First-principles data

Sc3Zr3MnAs2 (P-62m, hexagonal) | r²SCAN | permittivity at 633 nm (ε1) 1.2 | permittivity at 633 nm (ε2) 18
Nb2NiRh (I4/mmm, tetragonal) | r²SCAN | permittivity at 633 nm (ε1) -14 | permittivity at 633 nm (ε2) 32